DFT results

hexagonal Ni3GaP3 (nickel gallium phosphide) [No. 194] | r²SCAN+rVV10 | density: 6.06 g/cm³ | energy above competing phases: 303 meV/atom | cohesive energy: 4.27 eV/atom | states at Fermi level: 0.48 per eV per atom
monoclinic Sr2RuO5 (strontium ruthenium oxide) [No. 12] | r2SCAN | magnetic moment: 0.00 μB per atom
tetragonal Rb2Li6Ca3B24F8 [No. 123] | r²SCAN+rVV10 | magnetic moment: 0.00 μB per atom
hexagonal BaCeN2 (barium cerium nitride) [No. 194] | HSE06 | calculated band gap: 1.43 eV